Simulation summary

orthorhombic YFeAl2 [Cmcm]
functional: r2SCAN meta-GGA
states at the Fermi level: 0.55 per eV per atom

monoclinic Ag6Ga5Al [C2/m]
functional: r2SCAN meta-GGA
states at the Fermi level: 0.31 per eV per atom

ZrAu6Ga [C2/m]
functional: r2SCAN meta-GGA
states at the Fermi level: 0.23 per eV per atom

tetragonal Sr2La4Bi3N2 [I4/mmm]
functional: r²SCAN+rVV10
states at the Fermi level: 0.28 per eV per atom

monoclinic ordered AgGa1.5Al1.5 [C2/m]
functional: r2SCAN meta-GGA
states at the Fermi level: 0.32 per eV per atom

monoclinic KPd2Bi2 [C2/m]
functional: r²SCAN+rVV10
states at the Fermi level: 0.49 per eV per atom

orthorhombic Sc3Mg2Zr3 [Immm]
functional: r2SCAN meta-GGA
states at the Fermi level: 0.60 per eV per atom

monoclinic YCoZn [C2/m]
functional: r2SCAN meta-GGA
states at the Fermi level: 0.57 per eV per atom

Ni2RhGe [Fmmm]
functional: r2SCAN meta-GGA
states at the Fermi level: 0.52 per eV per atom

rhombohedral La3NiRh6Pt2 [R-3m]
functional: r2SCAN meta-GGA
states at the Fermi level: 0.53 per eV per atom

cubic CaLaAgZn [F-43m]
functional: r2SCAN meta-GGA
states at the Fermi level: 0.64 per eV per atom

tetragonal ScHfCu4 [P4/mmm]
functional: r2SCAN meta-GGA
states at the Fermi level: 0.30 per eV per atom